First-principles data

r2SCAN+rVV10 predicts that the band of the torsion of OH bonded to Si (one mode per cell) at the reacting site after the step Hf-O-H* + ZnEt2 → Hf-O-ZnEt* + C2H6 (earlier: HfCl4 binds at O-H and loses Cl as HCl, then H2O replaces the grafted group's Cl with OH, releasing HCl (three times)) on α-cristobalite SiO₂(101) surface with 4.9 single silanol groups per nm² (1.6 nm² surface cell) (remark: such values missed their lab check in r2SCAN+rVV10; the product may have lower forms) has a harmonic vibrational frequency of 947 cm^-1.